First-principles data

a-GeO (atomic ratio Ge:O = 33.3:66.7), K in an interstitial position, site-to-site average by DFT (r2SCAN) (remark: the same calculation in HSE06 failed its lab check; a learned potential made the glass; only 3 of 6 sites gave a value) => (0/+) donor level above the valence band 4.09 eV